At the r2SCAN meta-GGA level, interstitial H at the Ga core of the 60° perfect dislocation in gallium(III) arsenide [F-43m] (Burgers vector 1/2⟨110⟩, line along ⟨110⟩, glide plane (111), core structure: glide set, with a 5/7 ring and a single period, one defect per 16.0 Å of line) shows a distance from H to its nearest atom (at the core, charge -1) of 1.67 Å, a Löwdin charge of H (at the core, charge -1) of -0.10 e, a distance of its best site from the core's centre (charge -1) of 0.7 Å and an excess Voronoi volume of its best site in the clean core (charge -1) of 5.0 %.